First-principles data

defect chalcopyrite cadmium thioaluminate, neutral missing Cd atom, 35-atom supercell / DFT (PBEsol) / mean outward shift of the defect site's first shell of neighbours -0.224 Å / largest shift of a host atom 0.259 Å